* β-Si₃N₄(0001) surface with 6.0 NH₂ groups and 6.0 NH groups per nm², etch step (*N)2(*NH)Ge(NH2) + HF(g) + H2O(g) → (*N)2(*NH)GeF + H2O(g) + NH3(g) (HF replacing NH2, with H2O as the proton's relay; Ge in place of the reacting Si atom), 1.50 nm² surface cell: RPBE//r²SCAN+rVV10 (remark: r2SCAN+rVV10 missed its lab check on barriers) activation barrier (from the adsorbed state) 0.99 eV, transition-state energy (relative to the separated reactants) 0.29 eV, reverse barrier (from the adsorbed products) 1.21 eV, overall barrier (largest rise from any state to a later one, desorption included) 0.99 eV
* atomic hydrogen incorporated interstitially just below the (111)-oriented Al surface, 2.0 H nm⁻², minimum-energy subsurface site no deeper than 2.15 Å: rev-vdW-DF2 largest displacement of a host atom 0.27 Å, strain energy of the host lattice 0.17 eV
* amorphous InGaZnO₄ cooled from the melt at 3 K/ps, O atom (bonded to 2 In, 1 Ga and 1 Zn at 2.01 to 2.19 Å), quenched, defect-free, sample ID 4: LAK on r²SCAN geometries (remark: such values missed their lab check; a learned potential made the glass) quadrupole coupling C_Q of ¹⁷O 2.03 MHz
* polar orthorhombic (Pca21) HfO2 with N on 6.25% of the anion sites and compensating vacancies on 3.12% of the O sites, stress-free, Hf32O58N4 cell, lowest unconstrained path found for polarization reversal in 32 formula units: r²SCAN+rVV10 volume per cation site (at the transition state) 33.04 Å³, theoretical band gap (at the transition state) 4.0 eV
* hexagonal lanthana in P-3m1, no. 164, La vacancy (V_La), charge 0, spin 1/2, about C1 symmetry, nucleus: La with 7 O at 2.28 to 2.79 Å, 2.63 Å from the atom with the most spin: DD-PBE0 on HSE06 geometries (remark: a lower, rearranged state exists; the state is in doubt) net spin on the atom (in its Voronoi cell) -0.005 electrons
* the gas-phase dissociative electron attachment e⁻ + Al(tBu)Cl2 → Al(tBu)Cl + Cl⁻: B2GP-PLYP-D3(BJ)//ωB97X-D3(BJ) (remark: not checked against measurements) thermochemical threshold energy at 0 K 1.49 eV
* aqueous cleavage of the Si-O bond of Si(OH)2-O in the ring Si(OH)2O(SiH2O)3 (a cluster model of SiO2) by H3PO4, explicit solvation by 3 further H2O, 1 mol dm⁻³ etchant, by an associative mechanism: r²SCAN-D4/SMD//B3LYP-D4 (remark: this method missed its lab check; the change with temperature is unreliable) log10 of the Eyring rate per bond in s⁻¹ (80 °C, 1 mol/L of etchant) 0.9, log10 of the Eyring rate per bond in s⁻¹ (160 °C, 1 mol/L of etchant) 1.0
* amorphous In-Ga-Zn oxide (In:Ga:Zn = 2:1:1), O atom (bonded to 2 In and 2 Zn; 2.63 Å from the defect) at an O vacancy holding one H (charge -1; as H on metal; the missing O was bonded to 3 In and 1 Zn; nearest metals In at 2.0 Å, In at 2.1 Å, Zn at 2.3 Å, In at 2.5 Å and Zn at 3.3 Å): HSE06 on r²SCAN geometries (remark: such values missed their lab check; a learned potential made the glass; it may ionize in a larger cell; metals trap two of the electrons, and in HSE06 such forms are almost never as stable as charge +1; includes a lasting rearrangement of the glass) quadrupole coupling C_Q of ¹⁷O -1.64 MHz
* monoclinic hafnia in P2₁/c, no. 14, Li in an interstitial position (Liᵢ), charge 0, spin 1/2, about C1 symmetry, nucleus: Li with 5 O at 1.82 to 2.11 Å and 2 Hf at 2.43 to 2.60 Å, part of the defect, 2.43 Å from the atom with the most spin: PBEsol on HSE06 geometries (remark: this charge is never the stable one) isotropic ⁷Li hyperfine coupling a 0.45 MHz, axial ⁷Li hyperfine coupling b (A∥ = a + 2b) 0.64 MHz, quadrupole coupling eQVzz/h of ⁷Li -0.26 MHz, net spin on the atom (in its Voronoi cell) 0.009 electrons
* SiN:H (amorphous, H content 20 at.%, model Si₄₄N₆₂H₂₆), reaction Si-H + H2 → Si-H + H2 of one molecule with one Si-H bond, at one 1.45 Å bond picked as typical, with the attacked Si bonded to 1 H and 3 N, and the leaving H to 1 Si, with the molecule beside it, before it reacts: r²SCAN+rVV10 (remark: the glass is a bond-switching model) Bader charge of the attacked Si 2.98 e, Bader charge of the leaving H -0.67 e, Bader charge of the molecule's attacking H 0.00 e, Bader charge of the transferred H -0.03 e
* amorphous InGaZnO_x (In/Ga/Zn molar ratio 3/2/1), O atom (bonded to 2 In and 1 Ga; to 2 In, 1 Ga and 1 Zn without the defect; 2.56 Å from the defect) at interstitial H (charge -1; as H on metal; nearest metals Ga at 1.8 Å, In at 2.0 Å, Zn at 2.4 Å, In at 2.5 Å and Ga at 2.8 Å): HSE06 on r²SCAN geometries (remark: such values missed their lab check; a learned potential made the glass; usually not the lowest form at this charge; includes a lasting rearrangement of the glass) quadrupole coupling C_Q of ¹⁷O 3.46 MHz
* complex of one oxygen vacancy and 2 hydrogen atoms near the a-Al₂O₃/a-In₃GaZn₂O₈ interface, depth in a-Al₂O₃ = 0.4 Å, relative to interface 2: DFT-r2SCAN (remark: one site in one model; a nearby site is lower; a lower state of another sort isn't counted; includes a wider rearrangement of the stack; a lower structure may be missing; not checked against measurements) binding energy (positive if bound) relative to 2 free H atoms (charge +2 before and after) 5.01 eV, binding energy (positive if bound) relative to 2 free H atoms (Fermi level at the CBM of amorphous In3GaZn2O8) 5.01 eV